Computed values

Ba2AsCl [R-3m] / HSE06 hybrid DFT / calculated lowest direct bandgap 1.73 eV
WMn2B4 [Immm] / r²SCAN+DMFT at 600 K with a fixed double counting, paramagnetic, from the conductivity under 0.5 eV / effective plasma frequency ω<sub>p</sub> from the DMFT optical spectral weight below 0.5 eV 4.78 eV
trigonal rubidium sodium chromium oxide Rb<sub>3</sub>NaCr<sub>2</sub>O<sub>8</sub> [P-3m1] / r2SCAN meta-GGA / formation energy from the elements -2.14 eV/atom
monoclinic Sr<sub>2</sub>La<sub>2</sub>Cr<sub>3</sub>MoO<sub>12</sub> [C2/m] / r2SCAN meta-GGA (remark: the magnetic order is undecided) / magnetic moment 0.10 μB/atom